Calculated properties

formula & system & method & VBM depth below vacuum [eV] \\
\hline
vacancy-ordered double perovskite Cs2SnBr6 & (111)-oriented surface, 18.7 Å film & PBE0@PBE & 7.5 \\